Computed values

[Ge(H<sub>2</sub>PO<sub>4</sub>)<sub>2</sub>(OH)<sub>3</sub>]⁻(aq), trigonal bipyramidal, singlet, ligand bound by 2 phosphoryl O, protonated at phosphoryl O ×4; ligand, in any protonation state: phosphate by ωB97M-V/SMD//B3LYP-D4 with no outer waters → IAO net charge q(Ge) 1.73 e, average net charge per H<sub>2</sub>PO<sub>4</sub> ligand from IAO population analysis -0.69 e, average intrinsic atomic orbital (IAO) charge per OH ligand -0.45 e, maximum hydrogen IAO charge 0.442 e